Computed values

[HSE06] La2NiAl4Ge2 (#139), (100) surface plane, 6.3 Å film: calculated bandgap energy = 0.00 eV